Computed values

| Crystal | Symmetry | Functional | Theoretical VBM–CBM gap [eV] |
|---|---|---|---|
| Cs2CaH4 | I4/mmm | HSE06 | 4.05 |
| CuNa2P | #63 | DD-r2SCANH with spin-orbit coupling | 1.39 |
| ZnCl2 (zinc(II) chloride) | #152 | HSE06 | 5.55 |
| RbHClF | #8 | GW (G0W0 from r2SCAN) | 9.02 |